We ran BEEF-vdW on rescaled rev-vdW-DF2 geometries on interstitial Cl in the subsurface of Si-terminated NbSi2(10-12) (1.0 Cl atoms/nm², most stable site 2.15 to 4.3 Å deep) (remark: the same calculation in rev-vdW-DF2 missed its lab check on pure metals; metastable, as a structure with a displaced host atom lies over 1 eV lower; reference state: a host atom moved far off its site) and found that its energy relative to Cl on the surface is 7.63 eV.